| compound | space group | theory | remark | result |
|---|---|---|---|---|
| AgNa$_{2}$RbSSe | Imm2, orthorhombic | r²SCAN | - | harmonic average of the effective mass of holes over crystal directions 0.645 m_0 |
| GeMgSe$_{4}$Zn | I$\bar{4}$, tetragonal | mTASK | - | harmonic average of the effective mass of holes over crystal directions 0.759 m_0 |
| half-Heusler GeNiZr | F$\bar{4}$3m, cubic | r²SCAN | - | harmonic average of the effective mass of holes over crystal directions 0.538 m_0 |
| Hg3Al3Sb3SO2 | Cm | r2SCAN-L | doubtful | harmonic average of the effective mass of holes over crystal directions 0.361 m_0 |
| ordered ZnS$_{0.8}$Te$_{0.2}$ | I$\bar{4}$, tetragonal | AM05 | - | harmonic average of the effective mass of holes over crystal directions 0.360 m_0 |
| BrF$_{2}$K$_{3}$ | Immm, orthorhombic | r²SCAN | doubtful | harmonic average of the effective mass of holes over crystal directions 1.576 m_0 |
| ordered Ba$_{0.25}$Sr$_{0.75}$ClBr | I4mm, tetragonal | r²SCAN | doubtful | harmonic average of the effective mass of holes over crystal directions 1.015 m_0 |
| ordered In$_{0.5}$Ga$_{0.5}$AsO$_{4}$ | C2, monoclinic | r²SCAN | doubtful | harmonic average of the effective mass of holes over crystal directions 3.863 m_0 |
| PbSe$_{2}$Zn | P6$_{3}$mc, hexagonal | GGA-PBEsol | - | harmonic average of the effective mass of holes over crystal directions 0.434 m_0 |
| Ga$_{2}$Mg$_{2}$O$_{5}$ | R3m, rhombohedral | HSE06 | doubtful | harmonic average of the effective mass of holes over crystal directions 2.463 m_0 |
| Ag2PbSiS2Se2 | C2 | GGA-PBEsol | - | harmonic average of the effective mass of holes over crystal directions 0.526 m_0; isotropic shear modulus μ (Hill approximation) 13.32 GPa; modulus of elasticity (Hill average) 36.24 GPa; ν$_{H}$ 0.360; longitudinal wave speed c$_{L}$ in a polycrystal 3.152 km/s |
| AsCaFZn | P4/nmm, tetragonal | r2SCAN+rVV10 | doubtful | harmonic average of the effective mass of holes over crystal directions 0.391 m_0 |
| AgAuO$_{4}$Sr$_{2}$ | C2/m, monoclinic | r²SCAN | - | harmonic average of the effective mass of holes over crystal directions 0.820 m_0; isotropic shear modulus μ (Hill approximation) 33.58 GPa; modulus of elasticity (Hill average) 89.90 GPa; ν$_{H}$ 0.338; longitudinal wave speed c$_{L}$ in a polycrystal 4.361 km/s |
| As$_{2}$O$_{8}$SrZr | C2/m, monoclinic | GGA-PBEsol | doubtful | harmonic average of the effective mass of holes over crystal directions 4.244 m_0 |
| Be4ZnSe5 | I-4m2 | PBEsol+U | - | harmonic average of the effective mass of holes over crystal directions 0.381 m_0 |
| BeCdTe$_{4}$Zn$_{2}$ | R3m, rhombohedral | GGA-PBEsol | - | harmonic average of the effective mass of holes over crystal directions 0.256 m_0; isotropic shear modulus μ (Hill approximation) 22.28 GPa; modulus of elasticity (Hill average) 58.05 GPa; stiffness matrix element C11 80.12 GPa; stiffness matrix element C12 32.14 GPa |
| AuCl$_{3}$Rb$_{4}$ | Pm$\bar{3}$m, cubic | EV93 | - | harmonic average of the effective mass of holes over crystal directions 1.168 m_0 |
| Li2PbGeTe2SSe | Cm | r²SCAN | doubtful | harmonic average of the effective mass of holes over crystal directions 0.549 m_0 |
| AsCa$_{2}$PZn | Cmc2$_{1}$, orthorhombic | r²SCAN | - | harmonic average of the effective mass of holes over crystal directions 0.388 m_0; max. Γ phonon freq. (computed cell) 285.9 cm-1 |
| Bi$_{3}$Fe$_{2}$Pd$_{2}$SbZr$_{4}$ | C2, monoclinic | r2SCAN+rVV10 | - | harmonic average of the effective mass of holes over crystal directions 1.239 m_0 |
| CdMgSe$_{7}$Zn$_{5}$ | R3m, rhombohedral | r2SCAN+D3(BJ) | - | harmonic average of the effective mass of holes over crystal directions 0.457 m_0 |
| ordered In$_{0.6}$Ga$_{0.4}$As$_{0.4}$P$_{0.6}$ | R3m, rhombohedral | r²SCAN | - | harmonic average of the effective mass of holes over crystal directions 0.124 m_0 |
| LaS$_{2}$Tl | R$\bar{3}$m, rhombohedral | vdW-DF3-opt1 | - | harmonic average of the effective mass of holes over crystal directions 0.394 m_0 |
| Mg3CdO4 | Cmmm | r²SCAN | doubtful | harmonic average of the effective mass of holes over crystal directions 1.371 m_0 |
| MgMn$_{2}$Se$_{2}$Te | Imm2, orthorhombic | LDA | not the ground state; doubtful: the gap is so narrow that the bands may be inverted | harmonic average of the effective mass of holes over crystal directions 0.256 m_0 |
| ordered Na$_{0.5}$Li$_{0.5}$MgBN$_{2}$ | C222, orthorhombic | BLYP | - | harmonic average of the effective mass of holes over crystal directions 1.343 m_0; isotropic shear modulus μ (Hill approximation) 21.25 GPa; modulus of elasticity (Hill average) 58.05 GPa; max. Γ phonon freq. (computed cell) 1672 cm-1; mixing enthalpy with respect to I$\bar{4}$m2 LiMgBN$_{2}$ and I$\bar{4}$m2 NaMgBN$_{2}$ -1.590 meV per atom; ν$_{H}$ 0.366 |
| CdSn2I3Br3 | Cm | LDA | - | harmonic average of the effective mass of holes over crystal directions 0.601 m_0; max. Γ phonon freq. (computed cell) 153.2 cm-1 |
| Mg3GeSe4 | I-42m | rMS-RPBEl | - | harmonic average of the effective mass of holes over crystal directions 0.822 m_0 |
| KNa$_{2}$S$_{3}$SbSe | Cm, monoclinic | r²SCAN | - | harmonic average of the effective mass of holes over crystal directions 1.611 m_0 |
| NaS$_{2}$TlZn | C2/m, monoclinic | GGA-PBEsol | - | harmonic average of the effective mass of holes over crystal directions 0.401 m_0; isotropic shear modulus μ (Hill approximation) 9.79 GPa; modulus of elasticity (Hill average) 25.97 GPa; ν$_{H}$ 0.326; longitudinal wave speed c$_{L}$ in a polycrystal 2.737 km/s |
| AuGaHf | F$\bar{4}$3m, cubic | r²SCAN | - | harmonic average of the effective mass of holes over crystal directions 0.688 m_0 |
| As$_{4}$Pd$_{4}$Zr$_{3}$ | I$\bar{4}$2m, tetragonal | GGA-PBEsol | - | harmonic average of the effective mass of holes over crystal directions 0.361 m_0; isotropic shear modulus μ (Hill approximation) 38.48 GPa; modulus of elasticity (Hill average) 104.3 GPa; stiffness matrix element C11 151.4 GPa; stiffness matrix element C12 103.7 GPa |